Computed values

At the DFT-PBEsol level, an In-on-Zn substitution (In_{Zn}) (3-fold site) in WZn2MgO6 [R3] (1/8 substitution) shows a substitution energy of 1.03 eV. According to optB86b-vdW, neutral interstitial C (C_{i}) in ZnIr7 [Fm-3m] (32 atoms/cell) (remark: doubtful) has a density of states within about 0.4 eV of the Fermi level of 0.776 states/eV per atom. At the PBEsol+DMFT level, a Cu-on-Fe substitution (Cu_{Fe}) in CsCl-type AlFe (1/16 substitution) shows a largest lasting moment of a d shell in the paramagnet of 1.561 μB and a largest instantaneous moment of a d shell of 2.133 μB. At the r2SCAN+rVV10 level, the (100) face of NiCo2W [I4/mmm] (film thickness 7.2 Å) shows a work function of 4.92 eV. At the DFT-r2SCAN level, Hf5ZrAlAs2 [Amm2] shows a volume of 19.6 Å³/atom. According to MACE-MPA-0 (machine-learned potential), Ag4Pt3Rh4Pd [Cm] has a volume of 15.8 Å³/atom. According to DFT-HSE06, the (11-20) face of Al3InAs3Sb [R3m] (film thickness 10.4 Å) has an ionization energy of 5.39 eV. At the DFT (LDA) level, the (10-10) face of Cs3Cl2Br [P-3m1] (film thickness 12.8 Å) (remark: doubtful: it includes the strain energy of another functional's geometry) shows a surface energy of 0.30 J/m2. At the DFT-HSE06 level, a Ru-on-Mo substitution (Ru_{Mo}) in Mo2ZrN3 [P63/mcm] (1/12 substitution) shows a density of states within about 0.4 eV of the Fermi level of 0.352 states/eV per atom. According to DFT-PBEsol, a Mo-on-Ta substitution (Mo_{Ta}) (site 1 of 2) in Nb5Ta3N8 [P-6m2] (x_Mo = 11.1%) has a density of states within about 0.4 eV of the Fermi level of 0.193 states/eV per atom. At the r2SCAN+D3(BJ) level, a neutral N interstitial in Ti5NbRu6 [Immm] (24-atom cell) shows a density of states within about 0.4 eV of the Fermi level of 0.397 states/eV per atom. At the PBEsol+U level, Eu2SiS4 [P21/m] shows a largest spin moment on one atom of 6.741 μB. At the DFT-r2SCAN level, Pt3RhRu4 [P4mm] shows an energy of formation of 0.02 eV/atom. At the DFT-r2SCAN level, the (11-20) face of AlCu5AgPt [R3m] (film thickness 4.2 Å) shows a calculated band gap of 0.00 eV. At the PET-OMat-S (machine-learned potential) level, a neutral Cr-on-Si antisite defect (Cr_{Si}) in CrSi [P4/nmm] (Cr-rich case, periodic cell with 32 atoms) shows a defect formation energy of 0.90 eV. According to r2SCAN+D3(BJ), the (11-20) face of ZnCd4Se5 [R3m] (film thickness 4.2 Å) has an electron affinity of 3.65 eV.